{"compound": "Ti3Al7", "space_group": "C2/m", "system": "(110) surface, 7.5 Å film", "method": "SCAN+rVV10", "E_vac − E_F [eV]": 4.14}
{"compound": "Ti2Al3(100) surface", "space_group": "I4/mmm, No. 139", "system": "8.3 Å slab", "method": "DFT (PBEsol)", "γ_surf [J/m2]": 1.67}
{"compound": "ordered Si0.5Ge0.25Sn0.25", "space_group": "P3m1, No. 156", "system": "neutral tin-on-germanium antisite defect (next to 1 Si and 3 Sn), 36 atoms per supercell", "method": "hybrid DFT (HSE06)", "calculated HOMO-LUMO gap [eV]": 0.195}
{"compound": "Sr2HfS4(100) surface", "space_group": "Pbam, No. 55", "system": "10.9 Å slab", "method": "HSE12s+SOC", "E_vac − E_CBM [eV]": 3.43}